Calculated properties

crystal; space group; system; method; result
T2-phase sodium metaniobate; -; -; MACE-MPA-0+D3(BJ) (machine-learned potential); "isotropic shear modulus μ (Hill approximation) 99.13 GPa; aggregate Young's modulus Y (VRH) 239.9 GPa; c11 218.3 GPa; c12 76.67 GPa; c13 70.39 GPa; c33 410.5 GPa"
Al1 In1 N3 Sc1; P3m1, #156; neutral Al vacancy (V_Al), 24-atom cell; mBJ; "net spin magnetisation per cell 3 μ_B; largest on-site spin moment 0.456 μ_B"